Simulation summary

Formula, Space group, System, Theory, E_form [eV atom⁻¹], measured
FeSi3, "Cmce, orthorhombic", -, r2SCAN, 0.1, -
Mn3SiSe5, "I-4m2, tetragonal", -, r2SCAN+rVV10, -0.6, -
NiCoVO5, C2/c, -, r2SCAN+U, -1.7, -
VSbF8, "P-1, triclinic", -, r2SCAN+rVV10, -2.8, -
VMoS4F, P-1, -, r2SCAN+rVV10, -1.3, -
SnIrMn3, "P213, cubic", -, r2SCAN, -0.2, -
MgSe, "I41md, tetragonal", -, r2SCAN+rVV10, -1.0, MgSe (phase not stated): formation enthalpy -272.9 kJ/mol
AlLiHO, "Pm, monoclinic", spin polarization neglected, r2SCAN+rVV10, -1.6, -
AlFeO3, "C2/m, monoclinic", -, r2SCAN+U, -2.5, -
Mo2MgCuN3, "Pm, monoclinic", -, r2SCAN, -0.7, -
W4Fe2Mn7CoLi2O24, "P1, triclinic", -, r2SCAN+U, -2.1, -
Cr2AuSbO4, "R3, rhombohedral", -, r2SCAN+U+rVV10, -1.8, -
Ti3Nb2Mn5, Cmcm, -, r2SCAN, -0.1, -
Zn2Sb2S5, "Pnma, orthorhombic", spin polarization neglected, r2SCAN+rVV10, -0.5, -
TiSc2Sb2S8, "C2/m, monoclinic", -, HSE06+D3, -1.2, -
AlZr6Ge, "P-1, triclinic", -, r2SCAN, -0.4, -